Calculated properties

[AM05] BaPdP (P-6m2): volume = 23.7 Å³ per atom
[r2SCAN+D3(BJ)] ordered In0.5Ga0.5Te (#156), (0001)-plane biaxial strain: -1.2%: volume = 32.6 Å³ per atom
[MACE-MPA-0 (machine-learned potential)] ordered ZrGeTe0.5Se0.5 (#99) (remark: doubtful: it relaxed to a cell whose proportions differ from the given one's by over 8%): volume = 20.5 Å³ per atom
[HSE06] Y3TaSe7 (#63) (remark: doubtful: it includes the strain energy of another functional's geometry): formation energy = -1.59 eV per atom
[r²SCAN] TiIrCo2 (P4/mmm), on the lattice of TiIrPt2 (remark: doubtful): mean distance to the nearest neighbour = 2.730 Å, mean distance from the Co site to its 12 nearest neighbours = 2.752 Å
[r²SCAN] NiIn2 (Fm-3m): volume = 19.5 Å³ per atom
[MS-PBEl] MgSiSe3 (#148): formation energy = -0.60 eV per atom
[HSE06+BSE] KY2F7 (#65): binding energy of the lowest direct exciton = 1.463 eV, energy of the lowest bright exciton = 7.212 eV, refractive index at 589 nm with excitons = 1.537